{"formula": "In7Sn5", "sg": "Pmm2", "xc": "r2SCAN", "real relative permittivity (n² − k²) at 633 nm": -42, "imaginary part of the dielectric function at 633 nm": 22}
{"formula": "La2Pd6Sb", "sg": "No. 12", "xc": "r2SCAN", "real relative permittivity (n² − k²) at 633 nm": 1.3, "imaginary part of the dielectric function at 633 nm": 16}
{"formula": "InLi4MgPt2", "sg": "No. 115", "xc": "r2SCAN", "real relative permittivity (n² − k²) at 633 nm": -15, "imaginary part of the dielectric function at 633 nm": 9.6}
{"formula": "GeIr2Zr", "sg": "No. 63", "xc": "r2SCAN", "real relative permittivity (n² − k²) at 633 nm": 8.3, "imaginary part of the dielectric function at 633 nm": 23}
{"formula": "Al5GaIr6", "sg": "No. 65", "xc": "r2SCAN", "real relative permittivity (n² − k²) at 633 nm": 2.0, "imaginary part of the dielectric function at 633 nm": 15}
{"formula": "CaFeCoC2", "sg": "I-4m2", "xc": "r2SCAN", "real relative permittivity (n² − k²) at 633 nm": 4.5, "imaginary part of the dielectric function at 633 nm": 15}
{"formula": "NiRuY2Zn", "sg": "No. 44", "xc": "r2SCAN", "real relative permittivity (n² − k²) at 633 nm": 3.2, "imaginary part of the dielectric function at 633 nm": 18}
{"formula": "Ga9Ni2Sc3", "sg": "No. 71", "xc": "r2SCAN", "real relative permittivity (n² − k²) at 633 nm": 5.2, "imaginary part of the dielectric function at 633 nm": 27}
{"formula": "cubic Cl3CsHg", "sg": "No. 221", "xc": "r2SCAN+rVV10", "real relative permittivity (n² − k²) at 633 nm": 4.7, "imaginary part of the dielectric function at 633 nm": 0.83}
{"formula": "MgZr3Al", "sg": "Cmcm", "xc": "r2SCAN", "real relative permittivity (n² − k²) at 633 nm": 0.28, "imaginary part of the dielectric function at 633 nm": 25}
{"formula": "LaRh5", "sg": "No. 74", "xc": "r2SCAN", "real relative permittivity (n² − k²) at 633 nm": -13, "imaginary part of the dielectric function at 633 nm": 31}
{"formula": "AgCa3Pt8", "sg": "No. 160", "xc": "r2SCAN", "real relative permittivity (n² − k²) at 633 nm": -8.8, "imaginary part of the dielectric function at 633 nm": 19}